Compound; Symmetry; Case; Method; Remark; ²⁷Al isotropic hyperfine coupling constant [MHz]; ²⁷Al anisotropic hyperfine constant b (A∥ = a + 2b) [MHz]
α-Al2O3; R-3c; C on O's site next to Zr on Al's site, charge 0, spin 1/2, about C1 symmetry, nucleus: Al with 5 O at 1.87 to 2.05 Å and 1 C at 1.92 Å, 1.92 Å from the atom with the most spin; DD-PBE0 on HSE06 geometries; the isotropic part lacks core polarization; -36.6; 0.53
wurtzite aluminum nitride; -; iron substitutional on aluminum, charge 0, spin 5/2, about C3v symmetry, nucleus: Al with 4 N at 1.88 to 1.90 Å, 3.09 Å from the atom with the most spin, mean of 3 alike; r²SCAN on HSE06 geometries; the isotropic part lacks core polarization; 1.89; 0.69